Simulation summary

Crystal & System & Theory & Remark & Result \\
\hline
bare Ru(0001) & reaction Ru(tmm)(CO)3 → Ru(tmm)(CO)2* + CO* (Ru(tmm)(CO)3 = tricarbonyl(trimethylenemethane)ruthenium) at a full inhibitor layer of 1,2,4-triazole (bound by triazole → C2H3N3*; 3.8 per nm²), 1.57 nm² cell & rev-vdW-DF2//r2SCAN+rVV10 & not checked against measurements; the inhibitors move aside, over an unknown barrier & reaction energy (from the separated reactants to the adsorbed products) -0.88 eV \\
bare TiN(100) & reaction [C6H6N]* + HfCl4 → Cl* + [C6H6N]HfCl3 at a full inhibitor layer of aniline (bound by aniline → C6H6N* + ½ H2; 4.5 per nm²), 1.78 nm² cell & r2SCAN+rVV10 & not checked against measurements; other bonds change too & reaction energy (from the separated reactants to the separated products) 1.26 eV \\
decomposition ScCl* ⟶ Sc* + Cl* over Al/Sc-terminated Al3Sc(111) & - & RPBE//rev-vdW-DF2 & this method puts whole depositions too far uphill & reaction energy (each species adsorbed separately) 1.07 eV \\
elementary step SiF3N(CH3)2* + * → SiF2N(CH3)2* + F* on tetragonal WSi2(112) with Si termination & - & rev-vdW-DF2 & not checked against measurements & reaction energy (each species adsorbed separately) -1.18 eV \\
Mo native oxide, modeled as a-MoO3 with 4.1 OH/nm² & reaction Hf(NO3)4 → Hf(NO3)3* + NO3*, cell footprint 1.46 nm² & rev-vdW-DF2//r2SCAN+rVV10 & not checked against measurements; one patch of a glass that a learned potential made & reaction energy (from the separated reactants to the adsorbed products) 0.32 eV \\
CH3CH2CH2* → CH3CHCH2* + H* on Ir(111) & - & RPBE//rev-vdW-DF2 & not checked against measurements & reaction energy (each species adsorbed separately) -0.20 eV \\
bare Pt(111) & etch step HBr(g) → Br (on 3 Pt) + H (on 1 Pt) (HBr breaking its H-Br bond), 1.07 nm² cell & r2SCAN+rVV10 & not checked against measurements; its electronic state is in doubt & reaction energy (from the separated reactants to the product) -1.81 eV \\
CH2OH(ads) → CH2(ads) + OH(ads) on mixed-terminated (Al/Ir) IrAl(110) & - & r2SCAN+rVV10//rev-vdW-DF2 & not checked against measurements & reaction energy (each species adsorbed separately) -0.41 eV \\
reaction MoCp2* + H* → Mo(Cp)* + CpH* on Mo(110) & - & RPBE//rev-vdW-DF2 & this method puts whole depositions too far uphill & reaction energy (each species adsorbed separately) 0.78 eV \\
a-Si:H with 10 at.% H (H12Si108 model) & reaction Si-H + H2O → Si-OH + H2 of one molecule with one Si-H bond, on average for 3 bonds taken as representative & r2SCAN+rVV10 & this method missed its lab check on reaction energies; a learned potential made the glass; some cells of the glass have a lower form & reaction energy (from the free gas and the empty glass, with the by-product removed to the gas, negative if favourable) -0.60 eV \\
amorphous HfO2 surface with an OH density of 6.7 nm⁻² & reaction [C2H5O]* + HfCl4 → Cl* + [C2H5O]HfCl3 at a full inhibitor layer of ethanol (bound by EtOH + OH* → C2H5O* + H2O; 5.9 per nm²), cell footprint 1.19 nm² & optB88-vdW//r2SCAN+rVV10 & not checked against measurements; in the adsorbed product the ligand only bridges to the surface; one patch of a glass that a learned potential made & reaction energy (from the separated reactants to the adsorbed products) -1.04 eV \\
amorphous SiC:H dielectric whose H atomic fraction is 42% (represented by Si40C44H60) & reaction Si-Si + NH3 → Si-NH2 + H-Si of one molecule with one Si-Si bond, at one 2.39 Å bond picked for a low product, with the attacked Si bonded to 1 H, 2 C and 1 Si, and the leaving Si to 2 C and 2 Si at angles of 95°, 115° and 130° to the bond & PBE0-D3(BJ) on r2SCAN+rVV10 geometries & the same calculation in r2SCAN+rVV10 missed its lab check on reaction energies; the glass is a bond-switching model & reaction energy (from the free gas and the empty glass, negative if favourable) -0.29 eV \\
reaction TiBr* + H* → Ti* + HBr* on Si-terminated TiSi(210) (axes b < c < a) & - & RPBE//rev-vdW-DF2 & this method puts whole depositions too far uphill & reaction energy (each species adsorbed separately) 2.21 eV \\
AlN(0001) with every outermost Al atom capped, 75% by NH2 and 25% by NH3 & reaction MoCl5 → MoCl4(NH)* + Cl* (in which its Mo-Cl bond parts, with what it took from the surface in brackets), cell footprint 1.00 nm² & r2SCAN+rVV10 & not checked against measurements; other bonds change too; the polar slab has an unscreened field & reaction energy (from the separated reactants to the adsorbed products, with the surface annealed) -2.83 eV \\
bare W(110) & reaction [C5H14NSi]* + AlMe3 → Me* + [C5H14NSi]AlMe2* (AlMe3 = trimethylaluminium) at a full inhibitor layer of (dimethylamino)trimethylsilane (bound by SiMe3(NMe2) → SiC5H14N* + ½ H2; 2.0 per nm²), 1.48 nm² cell & rev-vdW-DF2//r2SCAN+rVV10 & not checked against measurements; other bonds change too & reaction energy (from the separated reactants to the adsorbed products) -1.27 eV \\
the reaction CH3NH* → CH2NH* + H* on Al-terminated Al3Ti(110) & - & RPBE//rev-vdW-DF2 & not checked against measurements & reaction energy (each species adsorbed separately) 1.16 eV \\
RhCl(PF3)2_ads + H_ads → Rh(PF3)2_ads + HCl_ads over MnP-type RhSi(011) with Si termination (cell axes b < a < c) & - & optB88-vdW//rev-vdW-DF2 & this method puts whole depositions too far uphill & reaction energy (each species adsorbed separately) 0.81 eV \\
surface dissociation step CoH(PF3)2* + * → Co(PF3)2* + H* on Co/Si-terminated CoSi(100) & - & RPBE//rev-vdW-DF2 & this method puts whole depositions too far uphill; a bond is so stretched that an adsorbate may be little more than its pieces & reaction energy (each species adsorbed separately) 0.08 eV \\
hydrogen loss from adsorbed CHNH2 (CHNH2* → CHNH* + H*) on the Ni/Si-terminated NiSi(010) slab with bulk axes b < a < c & - & r2SCAN+rVV10//rev-vdW-DF2 & not checked against measurements & reaction energy (each species adsorbed separately) -0.25 eV \\
transfer of one H atom from adsorbed cyclo[CH2CHCHCHCHCH] to the Rh(111) surface to leave adsorbed C6H6 & - & optB88-vdW//rev-vdW-DF2 & not checked against measurements & reaction energy (each species adsorbed separately) -0.53 eV \\
reaction Ta(N(CH3)2)N* → Ta(N(CH3)2)* + N* on N-terminated ε-TaN(10-11) & - & optB88-vdW//rev-vdW-DF2 & this method puts whole depositions too far uphill & reaction energy (each species adsorbed separately) 1.02 eV \\
amorphous TiO2 surface with an OH density of 4.1 nm⁻² & reaction O-H* + Hf(NMe2)4 → O-Hf(NMe2)3* + HNMe2 (Hf(NMe2)4 = tetrakis(dimethylamido)hafnium) at a full inhibitor layer of 3-hexyne (bound by hexyne + H* → C6H11*; 2.7 per nm²), cell footprint 1.46 nm² & r2SCAN+rVV10 & not checked against measurements; one patch of a glass that a learned potential made & reaction energy (from the separated reactants to the separated products) -0.49 eV \\
a-Si4O5N2 & reaction Si-N + HF → Si-F + H-N of one molecule with one Si-N bond, one site chosen for a low-lying TS, d(Si–N) = 1.62 Å, ∠Si–N–Si = 142°, 4 N on the attacked Si, 2 Si on the leaving N & r2SCAN on r2SCAN+rVV10 geometries & the same calculation in r2SCAN+rVV10 missed its lab check on reaction energies; a learned potential made the glass; the attacked bond doesn't fully break & reaction energy (from the free gas and the empty glass, negative if favourable) -1.49 eV \\
BPSG with an atomic ratio B:P:Si = 3:2:14 (modeled as Si28B6P4O75) & reaction Si-O + H2 → Si-H + H-O of one molecule with one Si-O bond, one typical bond, r = 1.61 Å, θ(Si–O–Si) = 137°, nearest neighbors of attacked Si: 4 O, of leaving O: 2 Si & PBE0-D3(BJ) on r2SCAN+rVV10 geometries & the same calculation in r2SCAN+rVV10 missed its lab check on reaction energies; the glass is a bond-switching model & reaction energy (from the free gas and the empty glass, negative if favourable) 1.32 eV \\
SiH2OCH(CH2N(CH3)2)(CH3)* + H* formation from SiH3OCH(CH2N(CH3)2)(CH3)* on a (111)-oriented Cu surface & - & r2SCAN+rVV10//rev-vdW-DF2 & not checked against measurements & reaction energy (each species adsorbed separately) -1.14 eV \\
biaxially strained (+1.5%) clean Si(001)-(2×1) & reaction Ge (adatom) + Si (top layer) → Ge (top layer) + Si (adatom) (an adatom's exchange into the top layer), cell cross-section 2.44 nm² parallel to the surface & RPBE//r2SCAN+rVV10 & not checked against measurements; a bare dimer is flat rather than buckled in some state; on this stretched face a flat dimer may be lower & reaction energy 0.64 eV \\
amorphous Al2O3 with 7.2 OH per nm² & reaction [C6H6N]* + Mo(cht)(CO)3 → [C6H6N]Mo(cht)(CO)2* + CO (Mo(cht)(CO)3 = tricarbonyl(cycloheptatriene)molybdenum) at a full inhibitor layer of aniline (bound by aniline + OH* → C6H6N* + H2O; 4.5 per nm²), less one molecule per cell,, 1.11 nm² cell & ωB97M-V//r2SCAN+rVV10 & not checked against measurements; one patch of a glass that a learned potential made; the slab has a lower form & reaction energy (from the separated reactants to the separated products) 0.54 eV \\
a-Si3N4 surface bearing 4.3 NH2 groups and 4.3 NH groups per nm² & reaction N-H* + Hf(NEtMe)4 → N-Hf(NEtMe)3* + HNEtMe (Hf(NEtMe)4 = tetrakis(ethylmethylamido)hafnium), cell footprint 2.33 nm² & ωB97M-V//r2SCAN+rVV10 & not checked against measurements; its edge-sharing tetrahedra may be unusually reactive; one patch of a glass that a learned potential made; the slab has a lower form & reaction energy (from the separated reactants to the adsorbed products) -1.47 eV; reaction energy (from the separated reactants to the separated products) -0.81 eV; reaction energy (from the separated reactants to the separated products, with the surface annealed) -1.11 eV; desorption energy of the gaseous product 0.66 eV \\
reaction MoN* → Mo* + N* on Mo/N-terminated β-Mo2N(001) & - & optB88-vdW//rev-vdW-DF2 & this method puts whole depositions too far uphill & reaction energy (each species adsorbed separately) 0.26 eV \\
amorphous SiO2 with 4.1 OH per nm² & reaction O-[C3H9Si]* + MoCp2H2 → O-MoH(C5H5)2* + [C3H9Si]H (MoCp2H2 = bis(cyclopentadienyl)dihydridomolybdenum) at a full inhibitor layer of (dimethylamino)trimethylsilane (bound by SiMe3(NMe2) + H* → SiC3H9* + C2H7N; 2.8 per nm²), less one molecule per cell,, 1.45 nm² cell & r2SCAN+rVV10 & not checked against measurements; one patch of a glass that a learned potential made; the slab has a lower form & reaction energy (from the separated reactants to the adsorbed products) 0.81 eV; reaction energy (from the separated reactants to the separated products) 1.43 eV \\
H/Ge(111) & reaction SiH2(g) + H* → SiH3* (insertion in a surface bond) at a surface Ge atom, cell cross-section 1.25 nm² parallel to the surface & ωB97M-V//r2SCAN+rVV10 with a CCSD(T) cluster correction & not checked against measurements; a structure isn't fully relaxed & reaction energy (from the separated reactants to the product) -2.89 eV \\
reaction NiCp2* → Ni(Cp)* + (Cp)* on Si-terminated NiSi2(111) & - & r2SCAN+rVV10//rev-vdW-DF2 & this method puts whole depositions too far uphill & reaction energy (each species adsorbed separately) -1.91 eV \\